A Zn atom (bonded to 4 O; to 5 O without the defect; 2.54 Å from the defect) at an O vacancy holding two H (charge 0; as two H on metals; the missing O was bonded to 3 In and 1 Zn; nearest metals In at 2.0 Å, In at 2.5 Å, Zn at 2.5 Å, In at 2.7 Å and In at 2.8 Å) in a-In–Ga–Zn–O with cation ratio In:Ga:Zn = 5:1:3 was studied in r2SCAN (remark: such values missed their lab check; a learned potential made the glass; includes a lasting rearrangement of the glass), where its quadrupole coupling C_Q of ⁶⁷Zn equals 42.1 MHz and its field-gradient asymmetry η equals 0.24.

Within HSE06 on r²SCAN geometries, an O vacancy holding one H (charge 0; as H on metal; the missing O was bonded to 3 Ga; nearest metals Ga at 1.8 Å, Ga at 2.0 Å, Ga at 2.1 Å, Ga at 3.2 Å and Ga at 3.4 Å) in amorphous Ga2O3 (remark: not checked against measurements; a learned potential made the glass; this form is never the stable one in HSE06) is found to have a standard deviation of the whole ESR pattern from In, Ga and H hyperfine splittings of 85.7 mT, a standard deviation of the whole ESR pattern from In, Ga and H hyperfine splittings (without the nucleus that adds most) of 21.3 mT and a participation ratio of the spin (as a share of a cell of about 180 atoms) of 0.030.

the reaction Ru(chd)(CO)3* → Ru(CO)3* + chd* on Ru(10-11) (chd: 1,3-cyclohexadiene) was studied in r²SCAN+rVV10//rev-vdW-DF2 (remark: this method puts whole depositions too far uphill; a ligand is bound by another atom than usual), where its reaction energy (each species adsorbed separately) equals -0.40 eV.

Within rev-vdW-DF2, the reaction ZrCp2* → Zr(Cp)* + (Cp)* on Si-terminated ZrSi2(021) (axes c < a < b) (remark: this method puts whole depositions too far uphill) is found to have a reaction energy (each species adsorbed separately) of -0.21 eV.

Within PBEsol ΔSCF on r²SCAN+rVV10 geometries, an O atom (bonded to Ru; one of 4 alike) of gaseous ruthenium tetroxide (RuO4) (isolated-molecule calculation) (remark: its lab check passed, but lacked some of these elements) is found to have a core-level O 1s binding energy (from the vacuum level, calibrated to one measured line) of 539.41 eV and a core-level O 1s binding-energy shift (relative to O bonded to 2 H in gaseous H2O) of -0.49 eV.

the reaction CHNH2* → NH2* + CH* on Si-terminated IrSi(011) (axes b < a < c) was studied in rev-vdW-DF2, where its C-N distance in the transition state (breaking bond) equals 2.14 Å, its magnitude of the transition state's imaginary frequency (rigid slab) equals 281 cm-1, its net Bader charge on the adsorbate in the transition state equals -0.71 e and its zero-point correction to the forward barrier equals -0.10 eV.

Within r2SCAN, the sessile 1/6⟨20-23⟩ partial bounding an I1 basal stacking fault in zinc oxide in P63mc (b = 1/6⟨2-203⟩, line direction ⟨11-20⟩, stacking fault on (0001), lowest-energy core structure found, dislocation dipole array with core separation 13 Å) (remark: not checked against measurements) is found to have a smallest bond angle (at the Zn core) of 77 degrees, a largest bond angle (at the Zn core) of 131 degrees, a lowest change in an atom's Voronoi volume from the bulk (at the Zn core) of -8.5 % and a highest change in an atom's Voronoi volume from the bulk (at the Zn core) of 14.9 %.

the isolated neutral Mg–Mg diatomic system (most stable electronic state found, E = 0 for the dissociated atoms) was studied in scalar-relativistic MP2 (remark: not checked against measurements), where its interaction energy (0.35 Å apart) equals 972.4 eV, its interaction energy (0.4 Å apart) equals 698.0 eV, its interaction energy (0.45 Å apart) equals 521.1 eV, its interaction energy (0.5 Å apart) equals 404.5 eV, its interaction energy (0.6 Å apart) equals 267.9 eV and its interaction energy (0.7 Å apart) equals 162.8 eV.

Within rev-vdW-DF2, HCOOH(ads) → CHOH(ads) + O(ads) on Mo(110) at a PhEt precoverage of 1.7 nm⁻² (1.75 nm² cell, PhEt: ethylbenzene) (remark: this method missed its lab check on clean surfaces' barriers; the search may have missed a lower arrangement of the layer) is found to have an activation barrier from the adsorbed reactant of 0.53 eV and a reverse activation barrier from the separately adsorbed products of 1.60 eV.

Within rev-vdW-DF2, H-adatom-decorated Mo_W in isolated 1L 2H-WSe2 (remark: the same atoms are lower as another defect; not checked against measurements) is found to have a formation energy when neutral (from bcc Mo, H2 gas and bcc W) of 1.44 eV.

the bond scission of adsorbed SiCl3OCH3 that gives CH3O* and SiCl3* on the Si-terminated (10-12) surface of NbSi2 was studied in RPBE//rev-vdW-DF2 (remark: not checked against measurements), where its reaction energy (each species adsorbed separately) equals -0.33 eV.

A freestanding 1 nm thick membrane with (111) surface orientation, made of cobalt in Fm-3m (5-atomic-layer-thick film) was studied in PBEsol (remark: this method missed its lab check on elements' work functions), where its work function equals 5.17 eV.

Within TASK, an O vacancy with added N near the interface of amorphous HfO2 on amorphous InGaZn4O7 (2.7 Å into the amorphous InGaZn4O7 from interface 1) (remark: one site in one model; a metastable level in HSE06; the glass itself may hold the carrier; the same calculation in HSE06 missed its lab check) is found to have a transition level above valence band of amorphous InGaZn4O7 (+1/0) of 0.44 eV.

the reaction N(CH3)2* + HI* → HN(CH3)2* + I* on W(110) was studied in harmonic transition-state theory on RPBE//rev-vdW-DF2, where its log10 of the forward rate constant in s⁻¹ (200 °C, per site at unit coverages) equals 8.9, its log10 of the forward rate constant in s⁻¹ (300 °C, per site at unit coverages) equals 9.7, its log10 of the forward rate constant in s⁻¹ (400 °C, per site at unit coverages) equals 10.2 and its log10 of the backward rate constant in s⁻¹ (300 °C, per site at unit coverages) equals -4.7.

Within r²SCAN with a full core hole, an O atom (of a hydroxyl; neighbours Ga at 1.91 Å (which has 4 O), Zn at 2.01 Å (4 O), In at 2.41 Å (6 O); H at 0.996 Å; 1.0 Å from the defect) at interstitial H (charge +1; as a hydroxyl; nearest metals Zn at 2.4 Å, Ga at 2.5 Å, Ga at 2.5 Å, In at 2.6 Å and In at 3.0 Å) in amorphous InGaZnO4 of low density (5.53 g/cm³) (remark: such values missed their lab check; a learned potential made the glass) is found to have a shift of the onset of the O K-edge absorption (relative to the same atom without the defect) of 1.90 eV and a shift of the centroid of the O K-edge absorption (relative to the same atom without the defect) of 1.14 eV.

SnH4 adsorbate on a hydroxylated α-Al2O3(0001) surface with a bridging OH coverage of 15.3 per nm² (adsorbed as the whole molecule, 0.73 per square nanometre) was studied in r²SCAN+rVV10, where its shortest nonbonded distance from adsorbate Sn to surface O equals 3.02 Å and its largest change in Sn-H bond length on adsorption equals 0.016 Å.

Within LAK on r²SCAN geometries, a Ga atom (bonded to 4 O; 2.95 Å from the defect) at interstitial H (charge +1; as a hydroxyl; nearest metals Zn at 2.5 Å, Zn at 2.5 Å, In at 2.7 Å, Ga at 2.9 Å and Zn at 3.0 Å) in amorphous In-Ga-Zn oxide (In:Ga:Zn = 1:3:6) (remark: such values missed their lab check; a learned potential made the glass; the structure isn't a minimum in HSE06) is found to have a quadrupole coupling C_Q of ⁷¹Ga of 11.7 MHz.

Within ωB97X-D3(BJ), gaseous GaH3(PMe3)⁺ (doublet, in loosely held pieces, cation of: trihydrido(trimethylphosphine)gallium) is found to have a shortest Ga-H distance of 1.573 Å and a Ga-P distance of 2.401 Å.

The reaction O-H* + SiH2(NEt2)2 → O-SiH2(NEt2)* + HNEt2 (SiH2(NEt2)2 = bis(diethylamino)silane) at a full inhibitor layer of (dimethylamino)trimethylsilane (bound by SiMe3(NMe2) + H* → SiC3H9* + C2H7N; 0.7 per nm²) on methylated amorphous SiO2 (a model of SiOCH), with 2.8 Si-CH3 and 1.4 OH per nm² (1.45 nm² cell, gas at 10 Pa) was studied in transition-state theory on r²SCAN+rVV10 (remark: not checked against measurements; a higher saddle may lie on the way; an unconfirmed saddle; one patch of a glass that a learned potential made; the slab may have a lower form; with estimated vibrations), where its Arrhenius activation energy of the reaction from the adsorbed state (250 °C) equals 1.10 eV, its log10 of the prefactor of the reaction from the adsorbed state in s⁻¹ (250 °C) equals 11.4, its log10 of the rate constant of the reaction from the adsorbed state in s⁻¹ (250 °C) equals 0.8 and its log10 of the reaction probability per collision (250 °C) equals -11.8.

Within PBEsol, polar orthorhombic (Pca21) Hf0.5Zr0.5O2 with Al on 12.5% of the cation sites, Ti on 6.25% of the cation sites and compensating vacancies on 3.12% of the O sites (stress-free, one quasi-random Hf13Zr13Al4Ti2O62 cell, single domain, axis 1 the long one and 3 along the polarization as counted from fluorite) (remark: not checked against measurements; a more distorted form of the stress-free polar phase is lower; uncertain, as one strain is very soft) is found to have a piezoelectric constant d33 of -6.2 pm/V, a piezoelectric constant d31 of -7.7 pm/V, a piezoelectric constant d32 of 1.3 pm/V, a piezoelectric constant d15 of -13.0 pm/V and a piezoelectric constant d24 of 5.1 pm/V.

layered hexagonal (held flat) AlN with compensating vacancies on 2.08% of the cation sites and compensating vacancies on 2.08% of the N sites (Al47N47 cell at its equilibrium lattice parameters) was studied in LDA (remark: the same calculation in HSE06 missed its lab check), where its computed band gap (counting any defect levels) equals 1.42 eV.

L21 Rh2CuSn was studied in HSE06 (remark: not checked against measurements), where its Fermi surface area summed over both spins equals 23.4 Å⁻², its mean Fermi velocity equals 8.93 ×10⁵ m/s and its density of states at the Fermi level equals 0.308 states/(eV atom).

AlH2Cl* dissociation to AlHCl* + H* on the IrAl(110) surface exposing both Al and Ir was studied in optB88-vdW//rev-vdW-DF2 (remark: the same calculation in rev-vdW-DF2 missed its lab check; a bond is so stretched that an adsorbate may be little more than its pieces), where its activation barrier from the adsorbed reactant equals 0.12 eV.

Within transition-state theory on ωB97M-V//r²SCAN+rVV10, MoO2Cl2 adsorbed on a full inhibitor layer of methanesulfonic acid (bound by MeSO3H + NH2* → CH3SO3* + NH3; 3.4 per nm²) on amorphous Si3N4 with surface densities of 4.3 NH2 and 4.3 NH per nm² (surface cell area 1.16 nm², p = 10 Pa) (remark: not checked against measurements; one patch of a glass that a learned potential made; the slab has a lower form; with estimated vibrations) is found to have a log10 of the equilibrium fractional coverage by the intact molecule, ignoring reactions (400 °C) of -7.2.

Within RPBE ΔSCF on r²SCAN+rVV10 geometries, a C atom (bonded to 3 H and C) of intact adsorbed BuSH on bare Cu(111) (coverage 1.14 per nm²) (remark: its lab check passed, but had no case like this; the hole is probably overscreened in this small cell) is found to have a core-level C 1s binding energy (from the Fermi level, calibrated to one measured line) of 284.87 eV.

An In atom (bonded to 6 O at 2.13 to 2.24 Å) in a-In-Zn-O (cation ratio In:Zn = 5:1) (melt-quench model no. 1, without defects) was studied in r2SCAN (remark: such values missed their lab check, which had only other elements; a learned potential made the glass), where its quadrupole coupling C_Q of ¹¹⁵In equals -163 MHz and its field-gradient asymmetry η equals 0.42.

Within PBEsol, H at the coincidence heterointerface formed by Ta-terminated trigonal Ta2N(0001) and Cu(111) (Γ = 1/0.72 atoms/nm², 13:9 interface supercell, twisted by 13.9°, Ta2N lattice strained -1.2% and -1.2%) (remark: the same calculation in r2SCAN missed its lab check; an idealized interface, with no sites tried inside the Ta2N; the conductor would break within itself first) is found to have a Rice-Wang change in the work of separation per solute atom (negative if embrittling) (solute on the Ta2N fracture surface) of -1.09 eV.

Within r2SCAN, SnO2 (P42/mnm) with Si on 6.25% of the Sn sites (1.7×10²¹ cm⁻³) (periodic array of neutral dopants, at the undoped r2SCAN lattice, no spin-orbit coupling) (remark: not checked against measurements) is found to have a shift on doping of the lowest level into which the valence band edge splits of -0.349 eV, a spectral weight of the lowest level into which the valence band edge splits of 8 %, a shift on doping of the second-lowest level into which the valence band edge splits of 0.190 eV and a spectral weight of the second-lowest level into which the valence band edge splits of 87 %.

Within ωB97M-V//ωB97X-D3(BJ), the gas-phase dissociation ZnCl(OEt)⁺ → ZnCl⁺ + OEt (remark: not checked against measurements; a structure keeps a stray imaginary mode) is found to have a dissociation energy at 0 K of 2.84 eV.

A tin substitutional on silicon (SnSi) in sinoite (disilicon dinitride oxide) (charge -1, spin 1/2, about C1 symmetry, nucleus: Si with 1 O at 1.64 Å and 3 N at 1.66 to 1.72 Å, 3.09 Å from the atom with the most spin) was studied in HSE06 (remark: this charge is never the stable one; the isotropic part lacks core polarization), where its principal ²⁹Si hyperfine value (smallest in size) equals 4.45 MHz, its principal ²⁹Si hyperfine value (middle in size) equals 6.63 MHz and its principal ²⁹Si hyperfine value (largest in size) equals 7.51 MHz.

Within r2SCAN, a titanium substitutional on carbon (TiC) in 3C-silicon carbide (net charge +2, off-centre Ti in the optimised geometry, akin to an interstitial with an adjacent vacancy) is found to have a distance from Ti to C (the 3 nearest C among the neighbors of Ti and of its starting site) of 2.08 Å, a stretching force constant between Ti and C (the 3 nearest C among the neighbors of Ti and of its starting site) of 8.9 eV/Å², a distance from Ti to Si (the 3 nearest Si among the neighbors of Ti and of its starting site) of 2.29 Å, a stretching force constant between Ti and Si (the 3 nearest Si among the neighbors of Ti and of its starting site) of 14.9 eV/Å², a distance from Ti to Si (the 4th nearest Si among the neighbors of Ti and of its starting site) of 3.17 Å and a stretching force constant between Ti and Si (the 4th nearest Si among the neighbors of Ti and of its starting site) of -0.3 eV/Å².

Within B2GP-PLYP-D3(BJ)//ωB97X-D3(BJ), the gas-phase dissociation TeH(NMe2) → TeH + NMe2 (remark: not checked against measurements) is found to have a bond dissociation energy at 0 K of 1.67 eV.